DFT results

monoclinic AgS₂ (space group P2/c, #13); r²SCAN; interband imaginary permittivity ε″ at 0.5 eV 36; interband imaginary permittivity ε″ at 0.75 eV 33; interband imaginary permittivity ε″ at 1 eV 22; interband imaginary permittivity ε″ at 1.25 eV 16; interband imaginary permittivity ε″ at 1.5 eV 12; interband imaginary permittivity ε″ at 2 eV 2.8
tetragonal YCoRuB₂ (space group I4̄m2, #119); r²SCAN; formation energy per atom -0.54 eV/atom
K2Hf2O5 (space group Pnna); r²SCAN; mean net atomic charge of K from Bader analysis 0.84 e; mean net atomic charge of Hf from Bader analysis 2.66 e; mean net atomic charge of O from Bader analysis -1.40 e
monoclinic NiIr₂Ge₄ (space group C2/m, #12); r²SCAN; Re ε_r at 633 nm wavelength 5.2; absorptive part ε_2 of the complex permittivity for 633 nm light 21